SCAN+rVV10 predicts that a neutral vacant As site (site 1 of 6) in Ga8PAs6Sb in No. 6 (vs. pure elements, 32 atoms/cell) (remark: doubtful: it includes the strain energy of another functional's geometry) has an E_f of 3.03 eV. vdW-DF-cx predicts that a neutral vacant Au site (next to 6 Ba and 1 Pd) in Ba6PdAu2Ag in No. 146 (vs. pure elements, 30 atoms/cell) (remark: doubtful: it includes the strain energy of another functional's geometry) has an E_f of 1.31 eV. r²SCAN predicts that V4CrMo4 in No. 12 has a D_calc of 8.380 g/cm³, an avg. NN distance r_NN of 2.604 Å, a unit cell dimension a of 9.207 Å, a lattice parameter b of 4.267 Å, a c of 7.922 Å and an angle β between the conventional lattice vectors a and c of 125.5 °. LDA predicts that a neutral C interstitial defect in ScNi6P4 in No. 187 (vs. pure elements, 33 atoms/cell) (remark: doubtful: it includes the strain energy of another functional's geometry) has an E_f of 2.15 eV. r²SCAN predicts that Ag substituting for V in A15 V3Pd in Pm-3n (1 in 24) has a unit cell dimension a of 4.793 Å, a mean distance between the dopant and its 14 nearest neighbours of 2.819 Å and a per-atom volume change ΔV/V_0 of 0.731 %. PBEsol predicts that the potassium tin tribromide(100) surface in No. 63 (t_film = 6.4 Å) has an EA of 3.03 eV. HSE06 predicts that Ag substituting for Ni in L12 Ni3Sn in Pm-3m (1 in 24) (remark: doubtful: it includes the strain energy of another functional's geometry) has a ΔE_sub of 0.76 eV. r2SCAN+D3(BJ)-ATM+SOC predicts that Sr2Ag4ZnAl3 in No. 115 has an average DOS within approximately ±0.4 eV of the Fermi level of 0.505 states/eV per atom.